Calculated properties

formula, symmetry, theory, remark, Debye temperature from elastic constants [K]
GeSn10C, P3m1, PBEsol, -, 198.2
NbAu5, Cmmm, PBEsol, -, 182.0
Ga3PAsSb, C222, PET-OMat-S (machine-learned potential), -, 311.8
In3Ga2AlSb6, C222, PBEsol, -, 222.3
RbNa2OCl, P4/mbm, MACE-MPA-0+D3(BJ) (machine-learned potential), doubtful, 343.5
K3In2I5, I4/mmm, PBEsol, -, 121.1
Li4HCl2Br, P2/m, PBEsol, -, 367.1
Be2CuGaTe4, I-42m, PBEsol, -, 273.7
Y2WMo, P4mm, PBEsol, -, 263.1
CsLiMgTe2, C2/m, PBEsol, -, 169.1
CaPd2As3P, Imm2, PET-MAD-S 1.6 (machine-learned potential), -, 204.5
MgZrRuAg, P4mm, PBEsol, -, 309.1
Pb2Sn2MgTe5, R3m, PBEsol, -, 199.6
Be4CdTe5, I-4m2, HISS, -, 293.3
B4P2AsSb, Pmm2, GFN1-xTB (tight binding), -, 687.0
HfCuAl2, P4/mmm, HSE06, -, 418.6
Ba2MoCuN, P4/mmm, PBEsol, -, 235.6
KCdSbBrF5, P1, PBEsol, -, 131.6
Cu2HgBr2I2, P1, GFN1-xTB (tight binding), -, 138.6
Sc3Pt2Al, Immm, HSE06, -, 284.8
CsScO2, R-3m, PBEsol, -, 426.6
Ca2MgSe3, P-3m1, PBEsol, -, 340.5
SrIrGe2, R-3m, HSE06, -, 240.7
BaLa2ZnSe5, I4/mcm, PBEsol, -, 236.9